Calculated properties

We ran r2SCAN+rVV10 on CoTiSe4 in P2/m, no. 10 and found that its CIELAB lightness L* is 70, its CIELAB a* (+ red, − green) is -1, its colour coordinate b* is 1 and its C* (CIELAB color) is 1.
We ran r2SCAN on SrPdZnSi2 in I-4m2, no. 119 and found that its formation enthalpy is -0.6 eV/atom.
We ran r2SCAN on Ba2Cu2Te4O11Br2 in P-1, no. 2 and found that its hole effective mass along [1−10] is 0.76 m0 and its hole effective mass along [110] is 2.0 m0.
We ran r2SCAN on Ni2RhPt5 in Pbam, no. 55 and found that its shortest Ni–Pt bond length is 2.67 Å, its shortest Rh–Pt bond length is 2.68 Å and its nearest-neighbour spacing d(Pt–Pt) is 2.71 Å.
When TiRhGa in P-62m is calculated with r2SCAN, the 400–700 nm absorption cross section per volume of a sphere in water in the small-particle limit is 11 μm²/μm³ and the 700–1350 nm absorption cross section per volume of a sphere in water in the small-particle limit is 3.1 μm²/μm³.
When Ba2Ta2O7 in Imma, no. 74 is calculated with r2SCAN, the mean Bader basin volume V_Bader of Ba is 23.0 Å3, the mean Bader basin volume V_Bader of Ta is 9.2 Å3 and the mean Bader basin volume V_Bader of O is 14.1 Å3.
When C20H22Ag2F12O4S4 in P-1 is calculated with r2SCAN+rVV10 shifted to the HSE06 gap, the energy at which direct absorption first reaches 1 per micrometre is 3.74 eV, the computed optical absorption onset relative to Eg is 0.01 eV, the energy at which direct absorption first reaches 10 per micrometre is 3.79 eV, the α_dir(589 nm) is 0.00 per μm and the theoretical maximum power conversion efficiency of a 0.5 μm thick solar cell from direct absorption is 0.4 %.
We ran r2SCAN+rVV10 on C9H11N3O2S in Cc, no. 9 and found that its hole effective mass along b is 7.7 m0 and its effective hole mass 4° away from the [101] direction is 13 m0.
We ran r2SCAN+rVV10 on La2S3 in R-3c, no. 167 and found that its valence-band hole effective mass within the ab plane is 3.0 m0 and its hole effective mass along c is 2.6 m0.
We ran r2SCAN+U on MgMn2Si4O12 in C2, no. 5 and found that its energy above the ground-state hull is 59 meV/atom and its theoretical density is 3.52 g/cm3.
We ran r2SCAN+rVV10 on La4SbAs2S in Imma, no. 74 and found that its interband ε2 at 0.5 eV is 1.4, its interband ε2 at 0.75 eV is 0.64, its interband ε2 at 1 eV is 0.52, its interband ε2 at 1.25 eV is 0.99, its interband ε2 at 1.5 eV is 2.9 and its interband ε2 at 2 eV is 6.9.
When ordered NiPtSn0.5Si0.5 in P4mm, no. 99 is calculated with r2SCAN, the average QTAIM charge of Ni is -0.18 e, the average QTAIM charge of Pt is -0.71 e, the average QTAIM charge of Sn is 0.71 e and the average QTAIM charge of Si is 1.06 e.
We ran r2SCAN on Ca4PtSn3 in Pmm2, no. 25 and found that its mean atomic volume is 29 Å³ per atom.
When CsCuAlF6 in Imma is calculated with r2SCAN+U, the net magnetization is 0.0 μ_B/atom.
When V2Fe2Co in Cmcm, no. 63 is calculated with r2SCAN, the number of 3d electrons per vanadium atom in filled states is 4.0, the barycentre of the filled part of the V 3d band referenced to the Fermi energy is -2.35 eV, the number of 3d electrons per iron atom in filled states is 6.7, the barycentre of the filled part of the Fe 3d band referenced to the Fermi energy is -2.84 eV, the number of 3d electrons per cobalt atom in filled states is 7.7 and the barycentre of the filled part of the Co 3d band referenced to the Fermi energy is -3.13 eV.
We ran r2SCAN on Sc2ZrCu4Si4 in Immm, no. 71 and found that its unscreened Drude plasma frequency ħω_p is 3.23 eV, its smallest principal Drude plasma energy ħω_p is 2.86 eV, its lowest bulk plasmon energy is 17.22 eV, its fraction of incident sunlight absorbed by an opaque specimen is 48 %, its T_lum (film thickness 10 nm) is 20 % and its spectral width of the hyperbolic regime is 0.00 eV.
When LiTlCe2S4 in Cmcm, no. 63 is calculated with r2SCAN+rVV10, the mean atomic volume is 26 Å³ per atom.
When FrScPo2 in P63/mmc is calculated with r2SCAN+rVV10, the DOS effective mass md* of the conduction band is 1.6 m0, the conduction band effective density of states Nc at 300 K is 5e+19 cm^-3, the energy offset of the second conduction band from the first is 0.06 eV, the effective mass (holes) is 0.46 m0, the hole density-of-states effective mass is 1.9 m0 and the Nv at 300 K is 6.6e+19 cm^-3.
We ran r2SCAN on La2RhCuAs2O2 in P-4m2, no. 115 and found that its spectral reflectance R(λ) at 450 nm is 30 %, its spectral reflectance R(λ) at 550 nm is 30 %, its spectral reflectance R(λ) at 633 nm is 27 % and its spectral reflectance R(λ) at 650 nm is 26 %.
When Ni6PdO8 in Fm-3m, no. 225 is calculated with r2SCAN+U, the C11 is 319 GPa, the C12 is 110 GPa and the C44 is 81.4 GPa.
When Cs2AgInAt6 in Fm-3m, no. 225 is calculated with r2SCAN+rVV10, the Ag 4d PDOS at EF (states/eV/Ag atom) is 0.18, the In 5s PDOS at EF (states/eV/In atom) is 0.037, the In 5p PDOS at EF (states/eV/In atom) is 0.015 and the At 6p PDOS at EF (states/eV/At atom) is 0.22.
When Zr5TiIn6 in Immm, no. 71 is calculated with r2SCAN, the slope of ln(magnetic moment) vs. ln(volume) is 3.11 and the K is 97.5 GPa.
When Fr2GeB4O9 in C2, no. 5 is calculated with r2SCAN, the shortest B–O bond length is 1.36 Å, the shortest Ge–O bond length is 1.74 Å and the shortest Fr–O bond length is 3.11 Å.
We ran r2SCAN on LaCo2GeB in I4mm and found that its number of 4s electrons per germanium atom in filled states is 1.4, its barycentre of the filled part of the Ge 4s band referenced to the Fermi energy is -9.16 eV, its number of 4p electrons per germanium atom in filled states is 2.9, its barycentre of the filled part of the Ge 4p band referenced to the Fermi energy is -3.22 eV, its number of 2p electrons per boron atom in filled states is 2.5 and its barycentre of the filled part of the B 2p band referenced to the Fermi energy is -3.28 eV.
When La3Rh2In4 in P-6, no. 174 is calculated with r2SCAN, the DOS(EF) is 0.57 per eV per atom.
When CaCr2S4 in Imma is calculated with r2SCAN, the electric field gradient Vzz at Ca is -1.34 ×10²¹ V/m², the EFG asymmetry (Ca) is 0.12, the abs(CQ) for Ca is 1.32 MHz and the highest Ca NQR frequency is 0.282 MHz.
When LaMgAg2Al2 in P-3m1, no. 164 is calculated with r2SCAN, the number of 3p electrons per aluminum atom in filled states is 2.7 and the barycentre of the filled part of the Al 3p band referenced to the Fermi energy is -2.20 eV.
We ran r2SCAN on CoMn3N4 in I-42m, no. 121 and found that its interband ε2 at 0.5 eV is 55, its interband ε2 at 0.75 eV is 38, its interband ε2 at 1 eV is 27, its interband ε2 at 1.25 eV is 21, its interband ε2 at 1.5 eV is 16 and its interband ε2 at 2 eV is 13.
We ran r2SCAN+rVV10 on Tl2PuBr6 in P-31m, no. 162 and found that its ΔE to next VB (same spin) is 0.25 eV.
When La2CoIr3As4 in P-4m2, no. 115 is calculated with r2SCAN, the slope of ln(magnetic moment) vs. ln(volume) is 1.39 and the K is 145 GPa.
We ran r2SCAN on orthorhombic Ag2CrO4 and found that its hole effective mass along b is 4.5 m0, its mh* (∥ a) is 4.5 m0 and its hole effective mass along c is 15 m0.
When FeNiCu2 in Pmm2, no. 25 is calculated with HSE06, the computed band-gap energy is 0.0 eV.